DFT results

Task: estimate the r2SCAN+rVV10 result for triclinic C14H10F6N2 (P-1, no. 2).
Answer: average Bader charge of C 0.42 e, average Bader charge of H 0.05 e, average Bader charge of N -1.22 e and average Bader charge of F -0.67 e

Q: What does r2SCAN+rVV10 give for orthorhombic BaAgScSe3 (Cmcm, no. 63)?
A: The average Bader charge of Ag is 0.14 e, the average Bader charge of Ba is 1.45 e, the average Bader charge of Sc is 1.82 e and the average Bader charge of Se is -1.13 e.

Q: What does r²SCAN give for tetragonal Li2Ca2Ta3O10 (I4/mmm, no. 139)?
A: The average Bader charge of Li is 0.91 e, the average Bader charge of Ca is 1.64 e, the average Bader charge of Ta is 2.89 e and the average Bader charge of O is -1.38 e.

Task: estimate the r²SCAN result for tetragonal ScZr2Si2 (P4/mbm, no. 127).
Answer: average Bader charge of Sc 1.35 e, average Bader charge of Zr 1.10 e and average Bader charge of Si -1.77 e

Q: What does r2SCAN+rVV10 give for tetragonal BaMgBr4 (I4_1/a, no. 88)?
A: The average Bader charge of Ba is 1.59 e, the average Bader charge of Mg is 1.70 e and the average Bader charge of Br is -0.82 e.

Task: estimate the r²SCAN result for tetragonal LaRuSn3 (I4mm, no. 107).
Answer: average Bader charge of La 1.52 e, average Bader charge of Ru -1.00 e and average Bader charge of Sn -0.17 e

Q: What does r²SCAN give for tetragonal Y2NiIr4P3 (P-4m2, no. 115)?
A: The average Bader charge of Y is 1.81 e, the average Bader charge of Ni is 0.08 e, the average Bader charge of Ir is -0.75 e and the average Bader charge of P is -0.23 e.

Task: estimate the r²SCAN result for tetragonal Sc4TiPt5 (P4/mmm, no. 123).
Answer: average Bader charge of Sc 1.68 e, average Bader charge of Ti 1.60 e and average Bader charge of Pt -1.66 e

Q: What does r²SCAN give for hexagonal Sc4AuSnN2 (P-6m2, no. 187)?
A: The average Bader charge of Sc is 1.64 e, the average Bader charge of Au is -1.48 e, the average Bader charge of Sn is -1.10 e and the average Bader charge of N is -2.00 e.

Q: What does r²SCAN give for tetragonal LaCuOSe (P4/nmm, no. 129)?
A: The average Bader charge of La is 2.03 e, the average Bader charge of Cu is 0.35 e, the average Bader charge of O is -1.34 e and the average Bader charge of Se is -1.04 e.

Q: What does r²SCAN give for monoclinic La3Fe2C6 (P2_1/m, no. 11)?
A: The average Bader charge of La is 1.68 e, the average Bader charge of Fe is 0.50 e and the average Bader charge of C is -1.01 e.

Task: estimate the r²SCAN result for orthorhombic VRh6Zn5 (Cmmm, no. 65).
Answer: average Bader charge of V 1.32 e, average Bader charge of Rh -0.58 e and average Bader charge of Zn 0.43 e

Q: What does r²SCAN give for orthorhombic SbO2 (Pna2_1, no. 33)?
A: The average Bader charge of Sb is 2.59 e and the average Bader charge of O is -1.29 e.

Task: estimate the r2SCAN+rVV10 result for NaCl-type HgPo.
Answer: average Bader charge of Hg -0.01 e and average Bader charge of Po 0.01 e

Task: estimate the r²SCAN result for rhombohedral Ni2Se3 (R-3c, no. 167).
Answer: average Bader charge of Ni 0.50 e and average Bader charge of Se -0.33 e

Q: What does r²SCAN give for monoclinic LiIO4 (P2_1/c, no. 14)?
A: The average Bader charge of Li is 0.92 e, the average Bader charge of I is 3.44 e and the average Bader charge of O is -1.09 e.

Q: What does r²SCAN give for monoclinic Mg4Pt4Si3 (C2/c, no. 15)?
A: The average Bader charge of Mg is 1.64 e, the average Bader charge of Pt is -2.33 e and the average Bader charge of Si is 0.92 e.

Task: estimate the r²SCAN result for tetragonal Ti2WGa (P4/mmm, no. 123).
Answer: average Bader charge of Ti 1.18 e, average Bader charge of W -1.31 e and average Bader charge of Ga -1.05 e

Task: estimate the r²SCAN result for MoNi12Sn3 (P4/mmm).
Answer: average Bader charge of Mo 0.77 e, average Bader charge of Ni -0.20 e and average Bader charge of Sn 0.54 e

Task: estimate the r2SCAN+rVV10 result for hexagonal CsNdS2 (P6_3/mmc, no. 194).
Answer: average Bader charge of Cs 0.78 e, average Bader charge of Nd 1.97 e and average Bader charge of S -1.37 e

Task: estimate the r2SCAN+rVV10 result for Fr2CoS2 (Ibam).
Answer: average Bader charge of Fr 0.78 e, average Bader charge of Co 0.85 e and average Bader charge of S -1.20 e

Q: What does r²SCAN give for Ti4GaP (P4/mcc)?
A: The average Bader charge of Ti is 0.79 e, the average Bader charge of Ga is -1.45 e and the average Bader charge of P is -1.70 e.

Q: What does r²SCAN give for orthorhombic PdAg3Zn4 (Pmna, no. 53)?
A: The average Bader charge of Pd is -0.45 e, the average Bader charge of Ag is -0.18 e and the average Bader charge of Zn is 0.25 e.

Q: What does r²SCAN give for orthorhombic Np3(SH)S5 (Cmc2_1, no. 36)?
A: The average Bader charge of Np is 2.01 e, the average Bader charge of H is 0.08 e and the average Bader charge of S is -1.02 e.